First-principles data

crystal  space group  system  theory  remark  work function φ [eV]
PdSrP(112̄0) surface  #194  8.2 Å film  TM  -  3.5
IrScLiSb(110) surface  #216  6.8 Å film  HSE06  doubtful  2.5
triiron aluminide  -  slab cut parallel to the (101̄0) plane, about 9 Å thick ({10-10} on the underlying hexagonal axes)  PBEsol  -  4.7
AgPd₃Te(010) surface  #11  4.7 Å film  HISS  -  4.5
Zn₆Ag₃Au₂(100) surface  #12  12.5 Å film  r²SCAN+SOC  doubtful  4.4
CrIr2  Cmcm  (001) surface, 4.2 Å film  r²SCAN+rVV10  -  5.2
CoAgAl  I4mm  (110) surface, 8.2 Å film  LDA  -  4.9
In₂RhMg(001) surface  #63  4.2 Å film  HSE06  -  3.4
SrCa2Al  -  (110) film, about 8 Å thick (on the ordered crystal's own axes), with Y for the outermost Ca  PBEsol  -  3.2
AuCaSb(112̄0) surface  #186  9.3 Å film  rVV10  -  3.8
Al₄Co₂Ir(0001) surface  #166  6.5 Å film  HSE12s  -  4.4
In2Ga2Se5Te  Cm  sheet, 2 layers  rVV10  doubtful  5.8
Ga₄CuCo₅(110) surface  #123  8.0 Å film  r2SCAN  -  4.5
Ru₅Nb₂Ta(100) surface  #55  10.8 Å film  HISS  -  4.0
InZnY₂(110) surface  #225  5.1 Å film  r²SCAN+SOC  -  3.5
Ru₂Cr(100) surface  #12  18.5 Å film  r2SCAN  -  4.4
Co₂Zr₂Sc₃(001) surface  #12  22.3 Å film  HSE06  -  2.7
CaAu2AgAl2  P-3m1  (11-20) surface, 11.1 Å film  r2SCAN  -  4.2
Al₂GaCo₃(110) surface  #123  4.0 Å film  TASK  doubtful  4.3
CuGd  -  slab cut parallel to the (110) plane, about 12 Å thick  r2SCAN  -  3.2
YLa₂Mg(100) surface  #119  7.4 Å film  vdW-DF-cx  -  2.3
TiNb3C2P2  P3m1  (11-20) surface, 8.1 Å film  r²SCAN+SOC  -  4.0
CuAs₂Se  #156  two-dimensional crystal, 1 layer  rVV10  doubtful  4.5
Mo₃Nb₂Ta(010) surface  #38  4.8 Å film  PBEsol  -  3.8
SnPd₆Mg₅(001) surface  #10  6.6 Å film  HSE06  -  4.2
Zr₅Te₄(101) surface  #87  7.2 Å film  PBEsol  -  3.7
AlRh₅Ti₄(110) surface  #123  6.2 Å film  HSE06  -  4.4
AlPt₂Mg(100) surface  #139  8.2 Å film  r2SCAN  -  4.5
AuCu2  I4/mmm  (110) surface, 4.3 Å film  HISS+SOC  -  5.0
Ga₂InNi₂(101̄0) surface  #164  11.0 Å film  r²SCAN+rVV10  -  4.8
SrMgHfPt2  I-4m2  (100) surface, 8.7 Å film  HISS+SOC  -  3.3
CuAl5  Pmmm  (110) surface, 11.2 Å film  HSE06  -  4.2